First-principles data

PBEsol on HSE06 geometries gives W$_\text{Si}$ in zinc-blende Si$_{0.5}$Ge$_{0.5}$ (F$\bar{4}$3m) (ordered alloy, q = 0, S = 1, approximately Td symmetry) a net spin on all the Ge atoms of 0.21 electrons, a net spin on all the Si atoms of 0.27 electrons and a net spin on all the W atoms of 1.52 electrons.

r²SCAN with half a core hole gives an O atom (neighbours Ga at 1.79 Å (which has 4 O), Ga at 1.88 Å (5 O), Ga at 2.21 Å (5 O); 3.57 Å from the defect) at an O vacancy (charge +2; the missing O was bonded to 1 In, 2 Ga and 1 Zn; nearest metals In at 2.4 Å, Ga at 2.5 Å, Zn at 2.7 Å, Ga at 2.8 Å and Zn at 3.2 Å) in In-Ga-Zn oxide (amorphous, 1:4:1 metal atomic ratio) (smeared by 1 eV, energy axis anchored to the peak position measured for ZnO) (remark: such values missed their lab check; a learned potential made the glass; includes a lasting rearrangement of the glass) an onset of the O K-edge absorption (where the cross-section reaches 0.25 Mb) of 532.21 eV, a centroid of the O K-edge absorption (over 528 to 548 eV) of 539.01 eV, a peak energy of the O K-edge absorption (1st of 4 peaks) of 534.3 eV, a peak energy of the O K-edge absorption (2nd of 4 peaks) of 538.5 eV, a peak energy of the O K-edge absorption (3rd of 4 peaks) of 542.0 eV and a peak energy of the O K-edge absorption (4th of 4 peaks) of 547.1 eV.

DD-r²SCAN predicts that Co$_\text{Al}$ in alpha-aluminum(III) oxide (total magnetization (μB): 0 for q = 0, 1 for q = -1, metastable minimum for q = -1) (remark: a lower electronic state was found) has a transition level above valence band (0/-1) of 4.38 eV and a transition level below conduction band (0/-1) of 5.77 eV.

r²SCAN+rVV10 predicts that the reaction O(surface) + 2 HF(g) → 2 F(surface) + H2O(g) on anatase TiO$_{2}$(101), fluorinated (5.2 terminal + 5.2 bridging F nm⁻²), with 5.2 O nm⁻² each exchanged for 2 F (in-plane supercell area: 1.16 nm2) (remark: not checked against measurements; a rebuilt layer, which a real surface needn't reach) has a mean reaction energy (from zero up to this coverage) of -0.89 eV and a mean reaction energy (from 3.4 per nm² up to this coverage) of -1.03 eV.

r²SCAN+rVV10 gives the band of the scissor of BH2 bonded to B (one mode per cell) at the reacting site after the step Si-H* + B2H6 → Si-B2H5* + H2 on Si(100)-(2×1):H with one H bonded to each Si of every dimer (slab model with a cell area of 1.2 nm²) (remark: the product may have lower forms) a harmonic wavenumber of 1168 cm-1.

r²SCAN+rVV10 predicts that a gain peak (mostly the O-H stretch of hydrogen-bonded OH bonded to Si; the higher in wavenumber of 2 such) in the infrared difference spectrum (after less before, reacting groups only, field normal to the surface, 20 cm-1 line width) of the step O-H* + SiMe3(OEt) → O-SiMe2(OEt)* + CH4 on amorphous SiO$_{2}$ with 4.1 OH/nm² (slab model with a cell area of 1.5 nm²) (remark: such values missed their lab check in r2SCAN+rVV10; one small patch, and a learned potential made the glass; the product may have lower forms) has a harmonic wavenumber of 3483 cm-1.

HSE06 gives Al on As's site in zinc-blende AlAs (F-43m) (net spin 0 μB at charge +4 and 1 μB at charge +3) (remark: one charge is never the lowest (negative U)) a transition level above valence band (+4/+3) of 0.19 eV and a transition level below conduction band (+4/+3) of 1.90 eV.

r²SCAN+rVV10 predicts that the reaction H* + Br* → HBr(g) (recombinative desorption) at the two atoms of one dimer (Ge-H and Sn-Br) on Ge(001)-(2×1), bare except at the reaction site (2.56 nm² simulation cell) (remark: other bonds change too) has a zero-point correction to the reaction energy (to the separated products) of -0.06 eV.

harmonic transition-state theory on rev-vdW-DF2 gives the reaction SiI$_{3}$OCH(CH$_{2}$N(CH$_{3}$)$_{2}$)(CH$_{3}$)* → dmap* + SiI$_{3}$* on Ni/Si-terminated NiSi(010) (axes b < a < c) (dmap: 1-dimethylamino-2-propoxide) (remark: this method missed its lab check on barriers; the surface itself rearranges; the path may rise further; it probably has a faster way to split; only an estimate, as no saddle converged) a log10 of the forward rate constant in s⁻¹ (200 °C) of 11.0, a log10 of the forward rate constant in s⁻¹ (300 °C) of 11.3 and a log10 of the forward rate constant in s⁻¹ (400 °C) of 11.6.

binary-encounter-Bethe (BEB) theory on G0W0 levels//ωB97X-D3(BJ) gives gaseous SeI2 (name: selenium diiodide) (remark: not checked against measurements) a total electron-impact ionization cross section at 10 eV of 0.416 Å², a total electron-impact ionization cross section at 12 eV of 2.05 Å², a total electron-impact ionization cross section at 15 eV of 5.17 Å², a total electron-impact ionization cross section at 20 eV of 9.13 Å², a total electron-impact ionization cross section at 30 eV of 13.5 Å² and a total electron-impact ionization cross section at 50 eV of 15.7 Å².

r²SCAN ΔSCF on r²SCAN+rVV10 geometries gives a C atom (bonded to 3 H and N; one of 6 alike) of intact adsorbed SiH(NMe2)3 on bare monoclinic ZrO2(-111) (coverage 0.75 per nm²) (remark: its lab check passed, but had no case like this) a core-level C 1s binding energy (from the vacuum level of the adsorbate-free surface, calibrated to one measured line) of 290.56 eV.

r²SCAN on HSE06 geometries predicts that the N$_\text{O}$–Si$_\text{La}$ complex in hexagonal lanthanum sesquioxide (+3 charge state, spin-1/2, at the O site with 4 La neighbors at an average distance of 2.39 Å, near-C1 symmetry) has a net spin on all the La atoms of 0.01 electrons, a net spin on all the N atoms of 0.63 electrons, a net spin on all the O atoms of 0.35 electrons and a net spin on all the Si atoms of 0.00 electrons.

RPBE predicts that boundary diffusion of interstitial N along the [001]-axis Σ5 (210) symmetric tilt grain boundary in CsCl-type RuAl (remark: not checked against measurements) has a segregation energy from the same defect in bulk RuAl (negative if bound) of -0.13 eV.

r²SCAN gives N_Si + H near the Si$_{3}$N$_{4}$/Si(001) interface (9.0 Å from interface 2 on the Si side) (remark: one site in one model; the passivant doesn't stay bonded at the defect; not checked against measurements) a binding energy (positive if bound) relative to interstitial H 8.5 Å into the Si (Fermi level at the VBM of Si) of 1.63 eV, a binding energy (positive if bound) relative to interstitial H 8.5 Å into the Si (Fermi level at mid-gap of Si) of 2.01 eV and a binding energy (positive if bound) relative to interstitial H 8.5 Å into the Si (Fermi level at the CBM of Si) of 1.98 eV.

r²SCAN predicts that a freestanding 0.93-nm-diameter nanowire oriented along the [010] direction of orthorhombic Ru$_{2}$Si (Pnma) (21 atoms per unit cell, composition Ru$_{14}$Si$_{7}$, T = 300 K, transport along the wire axis) (remark: not checked against measurements; magnetic here, unlike the bulk, perhaps spuriously; functionals differ widely on its moments; another spin state competes) has a ballistic conductance of 3.76 G₀, a ballistic conductance per cross-sectional area of 0.427 ×10¹⁵ S/m², a ratio to the bulk's ballistic conductance per area of 0.566, a ratio to the bulk's conductivity (at the same constant relaxation time) of 0.340 and a share of the ballistic conductance in the majority spin channel of 53 %.

LAK on r²SCAN geometries predicts that a Zn atom (bonded to 4 O; 3.77 Å from the defect) at interstitial H (charge -1; as H on metal; nearest metals Zn at 1.7 Å, Zn at 1.8 Å, Zn at 1.9 Å, Ga at 3.5 Å and In at 3.5 Å) in In-Ga-Zn oxide (amorphous, 2:1:3 metal atomic ratio) (remark: such values missed their lab check; a learned potential made the glass; usually not the lowest form at this charge; includes a lasting rearrangement of the glass) has a quadrupole coupling C_Q of ⁶⁷Zn of -26.4 MHz.